Computed values

r²SCAN+rVV10 run on clean Si(001)-2×1, strained by −1.5% in its plane, reaction Ge2H6(g) → GeH3* + GeH3* (dissociative adsorption; the two halves go to facing atoms of two dimer rows) at whichever two nearby dimer atoms give the lowest path (bare Si and bare Si), 2.29 nm² cell finished: zero-point correction to the activation barrier (from the adsorbed state) = 0.00 eV, zero-point correction to the transition-state energy (relative to the separated reactants) = 0.01 eV, zero-point correction to the adsorption energy before reaction = 0.01 eV
DFT (r2SCAN) run on Cu in Fm-3m, cubic, stretched along [221], otherwise unconstrained (remark: not checked against measurements) finished: engineering tensile strain at the peak stress = 6.2 %
optB88-vdW//rev-vdW-DF2 run on elementary step CH3CHCH2N(CH3)CH3* + * → CH3CHCHN(CH3)CH3* + H* on θ-CuAl2(001) with Al termination (remark: not checked against measurements) finished: reaction energy (each species adsorbed separately) = 0.38 eV
CCSD(T)//ωB97X-D3(BJ) run on gas-phase dissociative ionization e⁻ + SiMe2(NH2) → SiMe2 + NH2⁺ + 2 e⁻ (remark: not checked against measurements) finished: thermochemical threshold energy at 0 K = 14.52 eV
PBEsol with a finer k-mesh on r²SCAN+rVV10 geometries run on parallel-plate capacitor of wurtzite-type Al0.67Sc0.33N(0001) with both Pt(111) plates grounded, 8 cation planes thick, ordered alloy with zigzag chains of the rarer cation, at +2% biaxial strain, fcc Pt strained to fit the film, abrupt single-domain model (remark: the same calculation in HSE06 missed its lab check) finished: electron barrier (interface that the polarization points away from) = 1.33 eV, electron barrier (interface that the polarization points toward) = 1.43 eV, hole barrier (interface that the polarization points away from) = 0.98 eV, hole barrier (interface that the polarization points toward) = 0.88 eV
hybrid DFT (HSE06) run on 2H-WS2 in P63/mmc, H on S's site (remark: this method missed its lab check on levels) finished: zero phonon line (hole capture at charge -1) = 0.96 eV, relaxation energy (hole capture at charge -1) = 0.07 eV, emission peak if radiative (hole capture at charge -1) = 0.90 eV, emission width at 300 K (hole capture at charge -1) = 0.14 eV
HSE06-D3(BJ) on r²SCAN+rVV10 geometries run on one H2S molecule on freestanding O-doped porous graphene (pore of one missing six-atom ring, 6 substitutional O atoms at the rim) (remark: r2SCAN+rVV10 missed its lab check on the few such cases measured) finished: adsorption energy (in its physisorption well, negative if bound) = -0.268 eV
transition-state theory on optB88-vdW//r²SCAN+rVV10 run on TiN (100), bare, reaction Ru(PhEt)(Et-chd) → Ru(PhEt)* + Et-chd* (Ru(PhEt)(Et-chd) = (1-ethyl-1,4-cyclohexadiene)(ethylbenzene)ruthenium) at a full inhibitor layer of acetylacetone (enol) (bound by Hacac → C5H7O2* + ½ H2; 3.4 per nm²), 1.78 nm² supercell, gas pressure 10 Pa (remark: not checked against measurements; a surface atom is drawn up, over an unknown barrier; from a constrained structure, not a true saddle; its electronic state is in doubt; the final products' energy is unknown; with estimated vibrations) finished: log10 of the net rate per site in s⁻¹, ignoring competing reactions (150 °C) = -73.6, log10 of the net rate per site in s⁻¹, ignoring competing reactions (250 °C) = -59.8, log10 of the net rate per site in s⁻¹, ignoring competing reactions (350 °C) = -50.4
ωB97M-V//r²SCAN+rVV10 run on hydroxylated monoclinic ZrO2(-111), with 4.5 bridging OH per nm², HfCl4 adsorbed on a full inhibitor layer of butanethiol (bound by BuSH + OH* → C4H9S* + H2O; 3.0 per nm²), 1.33 nm² cell (remark: not checked against measurements) finished: molecular adsorption energy (negative if bound) = -2.81 eV
ωB97M-V//PBE0-D3(BJ) run on gas-phase reaction cyclo[C(CH3)(SiCl3)CHCHCHCH] → cyclo[C(SiCl3)CHCHCHCH] + CH3 (remark: not checked against measurements) finished: reaction enthalpy at 298 K = 301.2 kJ/mol
ωB97M-V/SMD//B3LYP-D4 with 12 explicit outer waters run on the aqueous equilibrium [Rh(H2O)6]³⁺ + Cl⁻ ⇌ [RhCl(H2O)5]²⁺ + H2O (remark: this method missed its lab check; the method's mean absolute error on like measurements is 1.8 log units) finished: log10 of the binding constant at 25 °C = 2.6, standard Gibbs energy of reaction at 25 °C = -15.1 kJ/mol
ωB97M-V//r²SCAN+rVV10 run on amorphous Al2O3 surface bearing 7.2 OH groups per nm², reaction [C2H5O]* + HfCl4 → Cl* + [C2H5O]HfCl3 at a full inhibitor layer of ethanol (bound by EtOH + OH* → C2H5O* + H2O; 5.4 per nm²), cell footprint 1.11 nm² (remark: not checked against measurements; one patch of a glass that a learned potential made; the slab has a lower form) finished: reaction energy (from the separated reactants to the separated products) = -0.32 eV
DFT (r2SCAN) run on ZnTe in F-43m, cubic, substitutional S solute on the Te site at a coherent (111) twin boundary, ortho-twin, in the 0 charge state (remark: not checked against measurements) finished: segregation energy (on the site nearest the fault plane, negative if bound) = 0.010 eV, segregation energy (on the lowest site near the fault, negative if bound) = 0.001 eV, change in the fault energy per 1% of sites (estimated for a dilute random solution) = -0.1 mJ/m²
DFT (PBEsol) run on a 3-atom Ti cluster on 4H-SiC(0001), with one H on each top Si atom, lowest form found, including any reaction with the surface (remark: the same calculation in r2SCAN+rVV10 missed its lab check; it reacts with the surface, and a lower structure may well be missing) finished: binding energy per atom against isolated adatoms (positive if bound) = 2.33 eV, energy per atom relative to the bulk metal = 1.04 eV, binding energy per atom against free atoms (positive if bound) = 4.78 eV
r²SCAN+rVV10 run on free-standing wurtzite (P6_3mc) AlN(0001) slab with 6 cation layers, 2×2 in-plane supercell, A = 33 Å², 2 OH⁻ added to the positive termination and an equal number of H⁺ to the negative one (remark: not checked against measurements) finished: mean bond length of N bound to 3 cations (at the polarization's negative face) = 1.80 Å, mean Bader charge of N bound to 3 cations (at the polarization's negative face) = -2.31 e, mean bond length of NH bound to 3 cations (at the polarization's negative face) = 1.89 Å, mean Bader charge of NH bound to 3 cations (at the polarization's negative face) = -1.63 e
CCSD(T)//ωB97X-D3(BJ) run on reaction SnH(SiH3)(g) + e⁻ → Sn(SiH3)⁻(g) + H(g) (remark: not checked against measurements) finished: thermochemical threshold energy at 0 K = 0.98 eV
binary-encounter-Bethe (BEB) theory on Hartree-Fock orbitals with an ωB97M-V threshold run on gaseous HfCp2Cl, name: chlorobis(cyclopentadienyl)hafnium (remark: not checked against measurements; Hartree-Fock's electronic state may differ from DFT's) finished: total electron-impact ionization cross section at 50 eV = 27.7 Å², total electron-impact ionization cross section at 70 eV = 29.0 Å², total electron-impact ionization cross section at 100 eV = 28.0 Å², total electron-impact ionization cross section at 200 eV = 22.0 Å², total electron-impact ionization cross section at 500 eV = 12.8 Å², total electron-impact ionization cross section at 1000 eV = 7.74 Å²
r²SCAN+rVV10 run on amorphous SiO2 with 4.1 OH per nm², band of the Si-O stretch of OH bonded to Si (mixed with the motion of the slab's own bonds; the lower in wavenumber of 2 such; one mode per cell) at the reacting site before the step O-H* + O-SiH3* → (O)2SiH2* + H2 (earlier: SiH3(NiPr2) binds at O-H and loses NiPr2 as HNiPr2), 1.5 nm² cell (remark: one small patch, and a learned potential made the glass) finished: mean length of the stretching bonds = 1.629 Å, Cartesian force constant between the bond's two atoms (along the bond) = 26.1 eV/Å², share of the named motion in the band = 73 %
hybrid DFT (HSE06) run on tetragonal (P42/nmc) ZrO2 with Y on 18.8% of the cation sites and compensating vacancies on 4.69% of the O sites, stress-free, one quasi-random Zr26Y6O61 cell (remark: the same calculation in r2SCAN+rVV10 missed its lab check; the tetragonal cell is distorted, and is tetragonal only on average; nearer to cubic than to tetragonal) finished: mean static permittivity (at fixed strain) = 30.9, lowest principal static permittivity (at fixed strain) = 28.3, middle principal static permittivity (at fixed strain) = 31.3, highest principal static permittivity (at fixed strain) = 33.2
B3LYP-D4/C-PCM with no outer waters run on [Pb(C6H4N3)(H2O)5]⁺ cation in water, roughly pentagonal pyramidal, singlet, ligand bound by 1 ring N; ligand, in any protonation state: benzotriazole finished: bond length from Pb to the ligand's ring N = 2.451 Å, shortest bond length from Pb to water = 2.591 Å, longest bond length from Pb to water = 2.839 Å
LAK on r²SCAN geometries run on non-crystalline In–Ga–Zn oxide with [In]:[Ga]:[Zn] = 3:2:1, Zn atom (bonded to 4 O; 3.57 Å from the defect) at interstitial H (charge +1; as a hydroxyl; nearest metals In at 2.5 Å, In at 2.7 Å, In at 2.7 Å, In at 2.9 Å and Ga at 2.9 Å) (remark: such values missed their lab check; a learned potential made the glass) finished: quadrupole coupling C_Q of ⁶⁷Zn = 21.5 MHz
HSE06 ΔSCF run on SiO2 on polar-face GaN, Ga atom (bonded to 1 H at 1.82 Å and 4 N at 1.97 to 2.02 Å; bonded to the added H; 5.8 Å into the GaN from the interface at the Ga face (0001) of GaN) at interstitial H (charge -1; 5.2 Å into the GaN from the interface at the Ga face (0001) of GaN) in a stack (remark: atoms' shifts narrowly missed their lab check; one small model of the interface) finished: core-level Ga 2p binding-energy shift (relative to the same atom without the defect) = -0.70 eV
rev-vdW-DF2 run on N(CH3)3 on CoAl(110) with mixed Al/Co termination, 0.91 nm² of surface per periodic cell (remark: not checked against measurements) finished: mean adsorption energy per adsorbate (negative if bound) (1.1 per nm²) = -0.93 eV, mean adsorption energy per adsorbate (negative if bound) (2.2 per nm²) = -0.75 eV
rev-vdW-DF2 run on clean (101) facet of anatase-phase TiO2, ordered monolayer of the thiol C2H6S (R-SH → RS* + H*, R = ethyl, H* on a surface anion), 3.45 molecules/nm², 2 per cell (remark: not checked against measurements; protons moved, so the layer isn't quite the equation's product) finished: reaction energy per molecule (from the uncoated surface and the gas, negative if favourable) = -0.90 eV, reaction energy per area (from the uncoated surface and the gas, negative if favourable) = -3.1 eV/nm²